Calculated properties

Within HSE06 ΔSCF on r2SCAN+rVV10 geometries, a surface As atom (bonded to Ga, and to F and Cl of the adsorbate; 2.0 Å above the adsorbate-free surface's top heavy atom) beside reacted ClF3 (split into Cl (on As), F (on As) and 2 × F (on Ga)) on clean GaAs(110) (adsorbed at an areal density of 0.74/nm²) (remark: its lab check passed, but had no case like this; other products may be lower) is found to have a XPS chemical shift of As 3d5/2 from the substrate component of 2.20 eV.